First-principles data

[r2SCAN+rVV10+SOC] ZnPt3Sb2 [Cmcm] (remark: doubtful: it includes the strain energy of another functional's geometry): E_f = -0.4 eV atom⁻¹
[r2SCAN] ordered Mo0.5W0.5Si2 [P4/nmm], +2% biaxial strain in the (001) plane: computed band gap = 0.0 eV
[HSE06] Y4PdAu2Zn [R-3m], -2% uniaxial strain along [11-20]: D(E) averaged from about 0.2 eV below to about 0.2 eV above E_F = 0.445 states/eV per atom
[HSE12s] hcp aluminum, +1.6% uniaxial strain along [0001], other dimensions held: D(E) averaged from about 0.2 eV below to about 0.2 eV above E_F = 0.367 states/eV per atom, Fermi-surface average of v_F = 16.64 10⁵ m/s
[r2SCAN+D3(BJ)] TeO2H2 [P4/mmm] (remark: doubtful: two programs disagree under rev-vdW-DF2): atomic volume = 21 Å³ per atom
[PBEsol] VMgBr6 [R-3], +3% biaxial strain in the (0001) plane: net magnetic moment μ = 0.1 Bohr magnetons per atom
[MACE-MPA-0 (machine-learned potential)] Tl3Co2Mn [P4/mmm]: wavenumber of the lowest-lying optical phonon at the Brillouin zone centre (negative if imaginary) = 49.22 1/cm
[HSE06] PdSrF6 [R-3]: incompressibility = 9 GPa
[r2SCAN] CdSrBa2Te4 [Imma], Imma order with 46% unlike pairs: E_f = -1.6 eV atom⁻¹
[PBEsol] GaCdAgTe3 [Cm], Cm order with 57% unlike pairs (remark: doubtful: it relaxed to a cell whose proportions differ from the given one's by over 8%): E_f = -0.3 eV atom⁻¹
[r2SCAN] RuSr3O6 [C2/m]: unit-cell edge length a = 10.01 Å, b lattice parameter = 5.875 Å, cell parameter along the c axis = 5.998 Å, theoretical density = 5.193 g cm⁻³, ⟨d_NN⟩ = 2.090 Å, ∠(a, c) of the conventional cell = 123.5 degrees
[GLLB-SC] Ga2S2Te [I4_1md], -3% biaxial strain in the (110) plane: computed min. direct gap = 3.312 eV
[PBEsol] Pb3Si3N8 [P-6] (remark: doubtful: the gap is so narrow that the bands may be crossed or inverted): computed min. direct gap = 0.077 eV
[MS-PBEl] Pt3SnTiSe10 [P3m1] (remark: doubtful: it includes the strain energy of another functional's geometry): E_f = -0.5 eV atom⁻¹
[HSE06] ordered Na2Al0.5Ga0.5F5 [C2/m]: computed min. direct gap = 8.257 eV, median optical excitation energy = 18.15 eV
[HSE06] AuTa [P4/mmm]: atomic volume = 17 Å³ per atom